First-principles data

Ni₄HfMg₃ in P4/mmm, (110) surface plane, 6.5 Å slab by r2SCAN → surface energy per unit area 1.5 J m⁻²
RuMnCaSi₂ in I4̄m2, (100) surface plane, 6.0 Å slab by PBEsol → average DOS within approximately ±0.2 eV of the Fermi level 0.641 states/eV per atom, maximum spin magnetic moment on a single atom 3.071 μB
In₄PdLa in Cmcm by HSE06 → calculated energy gap 0.0 eV
AlRuMnTi in F4̄3m, Mn-site Zn, 1 in every 8 substituted by r2SCAN (remark: doubtful) → lattice parameter a 6.100 Å, average bond length at the dopant site (8 nearest neighbors) 2.632 Å, change in cell volume per atom -0.362 %
BaPbZr2O6 in R3 by r2SCAN → harmonic mean of the directional hole effective masses 1.342 m0, mixing energy relative to PbZrO₃ and BaZrO₃ in the R3̄ structure 0.514 meV per atom
PbSrO₂ in P4/mmm by PBEsol → mixing energy relative to SrO and PbO in the Fm3̄m structure -45.67 meV per atom
CaRbBrI₂ in P2₁/m, (010) surface plane, 9.2 Å slab by LDA → E_vac − E_CBM 2.6 eV
Ir₂CaSiGe in P4/nmm, (100) surface plane, 6.2 Å slab by PBEsol → work function Φ 4.2 eV
MoTa₃C₂ in P3m1 by r2SCAN → lattice parameter a 3.103 Å, unit cell dimension c 9.711 Å
Mg₂GeSe₄ in I4̄2m, (101) surface plane, 15.7 Å slab by TASK → E_vac − E_CBM 3.8 eV
Ga₆P₂As₃Sb in Pmm2 by r2SCAN+D3(BJ) → calculated widest DOS gap near the Fermi level EF 0.766 eV, calculated occupied-unoccupied gap 0.766 eV
α′-AlH₃, neutral Al vacancy (site 1 of 2), Al-rich limit, 72-atom supercell by vdW-DF (remark: doubtful: it includes the strain energy of another functional's geometry) → E_f 4.0 eV